- Na$_{2}$MgHgF$_{6}$ in R3, R3 order with 46% unlike pairs: r²SCAN energy relative to the R3 ordering with 100% unlike pairs 14.21 meV atom⁻¹
- NiGaSi$_{2}$O$_{6}$ in R3, R3 order with 50% unlike pairs: MACE-MPA-0 (machine-learned potential) energy relative to the R3 ordering with 100% unlike pairs -119.7 meV atom⁻¹
- PdCo2RhO6 in R3, R3 order with 50% unlike pairs: SOGGA11 (remark: doubtful: it includes the strain energy of another functional's geometry) energy relative to the R3 ordering with 100% unlike pairs 1.566 meV atom⁻¹
- CdCr2VO6 in R3, R3 order with 12% unlike pairs: SOGGA11 (remark: doubtful: it includes the strain energy of another functional's geometry) energy relative to the R3 ordering with 100% unlike pairs 2.253 meV atom⁻¹